Calculated properties

When the (100) surface of Lu2Ni21B6 (Fm-3m) (no spin) is calculated with RPBE, the work function is 3.70 eV.